Task: estimate the WC result for Te replacing Cl in tetragonal Cs₂NbClI₅ (I4mm) (on 1 of 4 sublattice sites) (remark: doubtful: it includes the strain energy of another functional's geometry).
Answer: substitutional energy 1.67 eV

Q: What does r²SCAN give for tetragonal CoCu₂ (I4/mmm)?
A: The N(E) within ~0.2 eV of E_F is 0.662 states/eV per atom, the average Fermi velocity is 3.963 10⁵ m/s, the spin polarization P close to the Fermi level is -59.27 % and the maximum local spin moment is 1.863 Bohr magnetons.

Q: What does optPBE-vdW give for monoclinic TaMoSe₄ (Pm)?
A: The calculated band gap is 0.00 eV.

Q: What does vdW-DF2 give for the (100) face of tetragonal SrInN (P4/nmm) (slab thickness = 9.6 Å)?
A: The work function is 2.87 eV.

Q: What does PBEsol give for a (001) film of Nb2VC2 (about 11 Å thick (on the ordered crystal's own axes), with Ta for the outermost V)?
A: The work function is 3.19 eV.

Task: estimate the HSE06 result for La2Ru2Al (C2/c).
Answer: formation energy -0.49 eV per atom

Task: estimate the PBEsol+D3(BJ) result for the (11-20) face of trigonal BeCdSSe (P3m1) (slab thickness = 5.7 Å).
Answer: CBM depth below vacuum 3.58 eV

Task: estimate the LDA result for a neutral Se antisite on the Sb site (next to 1 S) in triclinic Sb₆S₂Se₂Te₅ (P-1) (30-atom cell, μ_i = μ_i(pure element)) (remark: doubtful: it includes the strain energy of another functional's geometry).
Answer: E_form 1.27 eV

Q: What does HSE06 give for a neutral Ti monovacancy in rhombohedral Ti₂Al₂Hf₂C₅ (R-3m) (33-atom cell, μ_i = μ_i(pure element)) (remark: doubtful: it includes the strain energy of another functional's geometry)?
A: The E_form is 5.16 eV.

Task: estimate the mBEEF result for the (101) surface of Pt4NiAu (P4/mmm) (10.7 Å film).
Answer: N(E) within ~0.2 eV of E_F 0.845 states/eV per atom, spin polarization P close to the Fermi level -5.18 % and maximum local spin moment 1.273 Bohr magnetons

Task: estimate the r²SCAN result for an ultrathin sheet of rhombohedral Ca₂HgI₄ (R-3m) (thickness of 2 layers) (remark: doubtful: the result may have an error that comes from the set-up or the analysis).
Answer: effective mass of electrons 0.62 m_0

Q: What does HSE06+D3(BJ) give for a neutral V interstitial in VAl2Cl8 (C2/c) (44-atom cell)?
A: The calculated largest E_g near the Fermi energy is 2.681 eV, the calculated E_LUMO − E_HOMO is 2.681 eV, the total spin moment per cell is 11 Bohr magnetons and the maximum local spin moment is 2.631 Bohr magnetons.

Q: What does r2SCAN+rVV10 give for Ni substituting for Co in V2Mn3CoSi2 (R3m) (1 in 4)?
A: The substitutional energy is 0.48 eV.

Task: estimate the r2SCAN+D3(BJ)+SOC result for Al substituting for Zn (6-fold site) in Ta6Zn7 (R-3m) (14.3% Al).
Answer: N(E) within ~0.4 eV of E_F 0.429 states/eV per atom

Q: What does PBEsol give for Mg2ZnS2Se (Cmc21)?
A: The harmonic mean of the directional hole effective masses is 0.579 m_0, the VRH shear modulus G is 20.17 GPa, the Young's modulus (Voigt–Reuss–Hill average) is 54.40 GPa, the Poisson's ratio from the Hill-averaged bulk and shear moduli is 0.348 and the longitudinal wave velocity of the polycrystalline aggregate is 5.240 km/s.

Task: estimate the HSE06 result for the (110) face of monoclinic SrAg₂Te₂ (C2/c) (slab thickness = 9.7 Å).
Answer: calculated band gap 1.81 eV

Task: estimate the PBEsol result for a neutral In vacancy in Pt5In (C2/m) (36-atom cell, In-rich).
Answer: E_form 2.69 eV

Q: What does PBEsol+D3(BJ) give for monoclinic Ga₆PAs₅ (Cm) (remark: doubtful: it includes the strain energy of another functional's geometry)?
A: The formation energy is -0.28 eV per atom.

Task: estimate the r²SCAN result for RuRhCoNi2 (Cm).
Answer: atomic volume 12.1 Å3/atom

Q: What does v2-sregTM give for orthorhombic Ba₃Mg₄Au₄ (Immm)?
A: The N(E) within ~0.4 eV of E_F is 0.560 states/eV per atom.

Q: What does rev-vdW-DF2 give for a neutral I monovacancy in hexagonal YHBrI (P-6m2) (32-atom simulation cell)?
A: The total spin moment per cell is 1 Bohr magnetons and the maximum local spin moment is 0.147 Bohr magnetons.

Task: estimate the HSE06 result for the (100) face of tetragonal ordered Cd₀.₂₅Zn₀.₇₅O (I-42m) (slab thickness = 9.4 Å).
Answer: CBM depth below vacuum 5.77 eV

Task: estimate the r²SCAN result for a neutral Si monovacancy in tetragonal Ti₂SiAs₃ (P-4m2) (24-atom simulation cell).
Answer: average outward relaxation of the first-neighbor shell around the defect -0.011 Å and largest host-atom relaxation distance 0.076 Å

Q: What does HSE06 give for Ta substituting for Nb (4-fold site) in SrNb5O8 (P4/m) (1 in 10)?
A: The substitutional energy is -0.03 eV.